DFT results

Calculations on Ir on Ti's site in tetragonal SrTiO3 (I4/mcm) (charge 0, spin 1/2, about C1 symmetry, nucleus: Ti with 6 O at 1.88 to 2.03 Å, 3.91 Å from the atom with the most spin, mean of 2 alike) with r2SCAN on HSE06 geometries (remark: hardly checked against measurements for such a metal; some of the distortion may be the host's own; in a test radical the isotropic part was over 25% off the all-electron value) yield an isotropic ⁴⁷Ti hyperfine coupling a of 0.96 MHz and an axial ⁴⁷Ti hyperfine coupling b (A∥ = a + 2b) of 0.14 MHz.
Calculations on the point defect Ru_Ti in rutile (TiO2) (charge +2, spin 1, about C2 symmetry, nucleus: Ti with 6 O at 1.83 to 2.12 Å, 3.04 Å from the atom with the most spin, mean of 2 alike) with PBEsol on HSE06 geometries (remark: hardly checked against measurements for such a metal) yield an isotropic ⁴⁷Ti hyperfine coupling a of -5.46 MHz and an axial ⁴⁷Ti hyperfine coupling b (A∥ = a + 2b) of -0.87 MHz.
With HSE, we obtain for the (Ti_Hf–Si_Hf) defect complex in ferroelectric orthorhombic HfO2 (charge -3, spin 3/2, about C1 symmetry, nucleus: Ti with 7 O at 2.19 to 2.40 Å, part of the defect and with the most spin) (remark: transition-metal guests' couplings missed their lab check; a state with opposed spins is lower; the ground state is unsure; much of the isotropic part may be the PAW potential's error; the electron may be partly the host's own; the orbital term is left out, and may be large) an isotropic ⁴⁷Ti hyperfine coupling a of 27.5 MHz.
Calculations on the (Ti_Si–Si_C) defect complex in 4H-SiC (P6_3mc) (4H polytype, charge +3, spin 1/2, on the quasi-cubic site of C and the quasi-cubic site of Si, about Cs symmetry, nucleus: Ti with 2 Si at 2.25 to 2.29 Å and 4 C at 2.33 to 2.63 Å, part of the defect and with the most spin) with DD-PBE0 on HSE06 geometries (remark: transition-metal guests' couplings missed their lab check; the ground state is unsure; much of the isotropic part may be the PAW potential's error; the orbital term is left out, and may be large) yield an isotropic ⁴⁷Ti hyperfine coupling a of 14.6 MHz.
Calculations on the (Ti_Zr–Sc_Zr) defect complex in monoclinic ZrO2 (charge 0, spin 1/2, about C1 symmetry, nucleus: Ti with 7 O at 1.81 to 2.44 Å, part of the defect, 4.21 Å from the atom with the most spin) with HSE (remark: transition-metal guests' couplings missed their lab check; a lower, rearranged state exists) yield an isotropic ⁴⁷Ti hyperfine coupling a of -0.01 MHz and an axial ⁴⁷Ti hyperfine coupling b (A∥ = a + 2b) of -0.05 MHz.